DFT results

| formula | symmetry | system | theory | remark | result |
|---|---|---|---|---|---|
| Au3In | Pmmn, orthorhombic | with b the longer of the a and b axes | r²SCAN + Boltzmann transport | this method missed its lab check | electron-phonon resistivity at 673 K along [100] 21.3 μΩ-cm; ρb(673 K), phonon-limited 27.6 μΩ-cm; ρph along the c axis at 673 K 28.9 μΩ-cm; phonon-limited electrical resistivity at 673 K, averaged over directions 25.5 μΩ-cm |
| tetragonal Mo5Si3 | I4/mcm | - | PBEsol + Boltzmann transport | the same calculation in r2SCAN missed its lab check; the mean free path is too short for Boltzmann transport to be reliable | electron-phonon resistivity at 673 K along [100] 101 μΩ-cm; ρph along the c axis at 673 K 114 μΩ-cm; phonon-limited electrical resistivity at 673 K, averaged over directions 105 μΩ-cm |
| Ru2B3 | P63/mmc | - | r²SCAN + Boltzmann transport | this method missed its lab check | electron-phonon resistivity at 673 K along [100] 11.9 μΩ-cm; ρph along the c axis at 673 K 24.1 μΩ-cm; phonon-limited electrical resistivity at 673 K, averaged over directions 14.3 μΩ-cm |
| B19 AuCd | Pmma | - | r²SCAN with spin–orbit coupling + Boltzmann transport | the same calculation in r2SCAN missed its lab check | electron-phonon resistivity at 673 K along [100] 19.1 μΩ-cm; ρb(673 K), phonon-limited 23.7 μΩ-cm; ρph along the c axis at 673 K 23.2 μΩ-cm; phonon-limited electrical resistivity at 673 K, averaged over directions 21.8 μΩ-cm |
| D023 zirconium trialuminide | I4/mmm, tetragonal | ZrAl3 prototype, tI16 | PBEsol + Boltzmann transport | the same calculation in r2SCAN missed its lab check | electron-phonon resistivity at 673 K along [100] 20.7 μΩ-cm; ρph along the c axis at 673 K 42.6 μΩ-cm; phonon-limited electrical resistivity at 673 K, averaged over directions 25.0 μΩ-cm |
| aluminium diboride | P6/mmm, hexagonal | - | PBEsol + Boltzmann transport | the same calculation in r2SCAN missed its lab check | electron-phonon resistivity at 673 K along [100] 12.4 μΩ-cm; ρph along the c axis at 673 K 10.4 μΩ-cm; phonon-limited electrical resistivity at 673 K, averaged over directions 11.6 μΩ-cm |
| Nb2SnC MAX phase | P63/mmc | - | r²SCAN + Boltzmann transport | this method missed its lab check | electron-phonon resistivity at 673 K along [100] 36.0 μΩ-cm; ρph along the c axis at 673 K 77.2 μΩ-cm; phonon-limited electrical resistivity at 673 K, averaged over directions 43.8 μΩ-cm |
| Ti2PbC | P63/mmc, hexagonal | - | r²SCAN with spin–orbit coupling + Boltzmann transport | the same calculation in r2SCAN missed its lab check | electron-phonon resistivity at 673 K along [100] 40.3 μΩ-cm; ρph along the c axis at 673 K 222 μΩ-cm; phonon-limited electrical resistivity at 673 K, averaged over directions 55.5 μΩ-cm |
| hcp rhenium | - | - | PBEsol + Boltzmann transport | the lattice has imaginary phonons at 295 K in one or more functionals | electron-phonon resistivity at 673 K along [100] 33.9 μΩ-cm; ρph along the c axis at 673 K 23.7 μΩ-cm; phonon-limited electrical resistivity at 673 K, averaged over directions 29.6 μΩ-cm |
| Mg | I4/mmm | - | r²SCAN + Boltzmann transport | in this method it relaxed into a higher symmetry; the lattice has imaginary phonons at 295 K in one or more functionals | electron-phonon resistivity at 673 K along [100] 7.87 μΩ-cm; ρph along the c axis at 673 K 7.88 μΩ-cm; phonon-limited electrical resistivity at 673 K, averaged over directions 7.87 μΩ-cm |
| ditantalum silicide | I4/mcm, tetragonal | - | PBEsol + Boltzmann transport | the same calculation in r2SCAN missed its lab check | electron-phonon resistivity at 673 K along [100] 107 μΩ-cm; ρph along the c axis at 673 K 64.9 μΩ-cm; phonon-limited electrical resistivity at 673 K, averaged over directions 87.8 μΩ-cm |
| WC-type molybdenum monophosphide | - | - | PBEsol + Boltzmann transport | the same calculation in r2SCAN missed its lab check | electron-phonon resistivity at 673 K along [100] 28.5 μΩ-cm; ρph along the c axis at 673 K 21.5 μΩ-cm; phonon-limited electrical resistivity at 673 K, averaged over directions 25.7 μΩ-cm |
| D019 MoIr3 | - | - | r²SCAN + Boltzmann transport | this method missed its lab check | electron-phonon resistivity at 673 K along [100] 35.6 μΩ-cm; ρph along the c axis at 673 K 34.0 μΩ-cm; phonon-limited electrical resistivity at 673 K, averaged over directions 35.1 μΩ-cm |
| hcp zinc metal | P63/mmc, hexagonal | - | r²SCAN + Boltzmann transport | - | electron-phonon resistivity at 673 K along [100] 15.3 μΩ-cm; ρph along the c axis at 673 K 19.4 μΩ-cm; phonon-limited electrical resistivity at 673 K, averaged over directions 16.5 μΩ-cm |
| Al8Mo3 | C2/m, monoclinic | - | r²SCAN + Boltzmann transport | this method missed its lab check; it has a gap in HSE06, so may be no metal | phonon-limited resistivity at 673 K, xx component, along a 293 μΩ-cm; phonon-limited resistivity at 673 K, yy component, along b 665 μΩ-cm; intrinsic (phonon) electrical resistivity ρzz at 673 K 303 μΩ-cm; phonon-limited resistivity at 673 K, xz component -76.5 μΩ-cm; phonon-limited electrical resistivity at 673 K, averaged over directions 345 μΩ-cm |
| FeB-type hafnium monosilicide | - | - | r²SCAN + Boltzmann transport | this method missed its lab check | electron-phonon resistivity at 673 K along [100] 46.4 μΩ-cm; ρb(673 K), phonon-limited 42.9 μΩ-cm; ρph along the c axis at 673 K 45.5 μΩ-cm; phonon-limited electrical resistivity at 673 K, averaged over directions 44.9 μΩ-cm |